Calculated properties

## LaAgO2 (P63/mmc)
DFT-HSE06 results
calculated bandgap energy: 4.22 eV

## HfCdGa2 (P4/mmm)
MACE-MPA-0 (machine-learned potential) results
heat of formation: -0.27 eV/atom

## ZnSe (R-3m)
rev-vdW-DF2 results
calculated lowest direct band-gap energy E_dir: 1.558 eV
measured: ZnSe (zincblende, F-43m): band gap = 2.67 eV

## BaMoSe3 (P63/mmc)
optPBE-vdW results
DOS spin polarization near EF: 63.64 %
largest local magnetic moment (spin contribution): 1.200 μ_B

## alpha-oxygen (O), +2% uniaxial strain along [010]
DFT (LDA) results
largest local magnetic moment (spin contribution): 1.000 μ_B

## SnCdO2 (P21/m)
DFT-PBEsol results
heat of formation: -1.16 eV/atom

## AlPd6Te (P4/mmm)
optB88-vdW results
cell volume per atom: 16.3 A^3/atom

## Pb2Sn2MgS5 (R3m)
vdW-DF-cx results
remark: doubtful: it includes the strain energy of another functional's geometry
heat of formation: -0.91 eV/atom